Relaxed structures from a DFT study of these cases:
- the sublimation HgI2(s) → HgI2(g); layered structure
- the sublimation 2 HgI2(s) → Hg2I4(g); layered structure
- gaseous HgI2 in the saturated vapor over solid HgI2; layered structure
- gaseous Hg2I4 in the saturated vapor over solid HgI2; layered structure
- gaseous Hg2I4, the dimer of HgI2

They can include metastable forms, forms that only their symmetry keeps from distorting, and reference structures, such as a clean host or a free molecule. Many lattices were held, and may come from another functional.

The crystal (HgI2), relaxed in rev-vdW-DF2 with the lattice free:
{"group": "P4_2/nmc", "origin": 2, "cell": {"a": 4.417, "c": 12.515}, "sites": [["Hg", "2b", 0.25, 0.75, 0.75], ["I", "4d", 0.25, 0.25, 0.3936]]}

A free molecule (2 Hg and 4 I atoms), relaxed in rev-vdW-DF2:
6
pbc="F F F"
I -1.824 -2.859 -2.816
I 1.824 2.859 2.816
I 1.579 -0.108 -1.488
I -1.579 0.108 1.488
Hg -1.491 -1.31 -0.741
Hg 1.491 1.31 0.741
